First-principles data

The band of the torsion of OH bonded to Si (mixed with the bend of OH bonded to Al; one mode per cell) at the reacting site before the step Al-O-H* + Hf(NMe2)4 → Al-O-Hf(NMe2)3* + HNMe2 (earlier: AlMe3 monomer binds at O-H and loses Me as CH4, then H2O replaces the grafted group's Me with OH, releasing CH4 (twice)) on α-cristobalite SiO$_2$(101) surface with 4.9 single silanol groups per nm² (A$_{cell}$ = 1.6 nm²) was studied in DFT (PBEsol) (remark: not checked against measurements; rough, from few k-points), where its in-plane IR intensity per cell (x + y) equals 76 km/mol.